We ran PBEsol on a neutral titanium vacancy in TiTaAl<sub>6</sub> (P4/mmm, no. 123) (supercell of 32 atoms) and found that its average DOS within approximately ±0.4 eV of the Fermi level is 0.318 states/eV per atom.
We ran r²SCAN+SOC on the ScTaRu<sub>2</sub> (110) surface (Fm-3m, no. 225) (11.1 Å thick) and found that its total density of states (TDOS) at E<sub>F</sub> is 0.715 states/eV per atom.
We ran PBE on a (001)-oriented film of FeB (t ≈ 7 Å, outermost B atoms replaced with Al) and found that its computed electronic band gap is 0.00 eV.
When a neutral indium-on-aluminum antisite defect in Cu<sub>2</sub>InAlO<sub>4</sub> (Pnnm, no. 58) (supercell of 32 atoms) is calculated with PBE, the avg. 1NN radial relaxation around the defect (+ outward, − inward) is 0.182 angstrom and the maximum atomic displacement in the host lattice is 0.214 angstrom.
When HfSnGe<sub>3</sub>SiN<sub>8</sub> (Pm, no. 6) is calculated with PBE, the volumetric mass density is 5.677 g cm⁻³, the mean NN distance is 1.850 angstrom, the a-axis lattice constant is 8.164 angstrom, the unit-cell edge length b is 3.194 angstrom, the c-axis lattice parameter is 8.257 angstrom and the ∠(a, c) of the conventional cell is 117.1 °.
When Zn<sub>2</sub>Al<sub>3</sub> (Immm, no. 71) is calculated with optB88-vdW, the average DOS within approximately ±0.2 eV of the Fermi level is 0.345 states/eV per atom.
When an erbium substitutional on titanium in TiSi<sub>3</sub>O<sub>8</sub> (P2/m, no. 10) (substituted fraction x = 1/4) is calculated with PBEsol, the a-axis lattice constant is 4.309 angstrom, the unit-cell edge length b is 2.757 angstrom, the c-axis lattice parameter is 8.737 angstrom, the ⟨d<sub>NN</sub>⟩ (dopant site, 6-fold coordination) is 2.091 angstrom and the relative change in mean atomic volume is 2.239 %.
We ran PW91 on the (100) surface of C54 TiSi2 (Fddd) (3.6 Å film) and found that its WF is 3.92 eV. As measured, TiSi2 (Fddd) has a work function of 4 eV.
We ran PBEsol on the InAlPSb (11-20) surface (P3m1, no. 156) (6.4 Å thick) and found that its computed electronic band gap is 0.25 eV.
When a neutral hydrogen vacancy in tetragonal CsHF<sub>2</sub> (supercell of 32 atoms) is calculated with PBE0@PBE (remark: doubtful), the computed maximum bandgap in the neighbourhood of the Fermi energy is 5.085 eV.
We ran PBE+D3(BJ) on NbSe<sub>2</sub> (P6<sub>3</sub>/mmc, no. 194) and found that its a-axis lattice constant is 3.419 angstrom and its c-axis lattice parameter is 12.55 angstrom. In the lab, it shows a = 3.45, c = 12.54 Å (X-ray diffraction).
We ran MACE-MPA-0+D3(BJ) (machine-learned potential) on Na<sub>2</sub>TaNbO<sub>6</sub> (Fm-3m, no. 225) and found that its Poisson's ratio ν<sub>H</sub> in the Hill approximation is 0.272, its longitudinal wave speed c<sub>L</sub> in a polycrystal is 7.665 km s⁻¹, its transverse acoustic velocity v<sub>T</sub> in polycrystalline form is 4.287 km s⁻¹ and its Debye temperature from elastic constants is 611.1 K.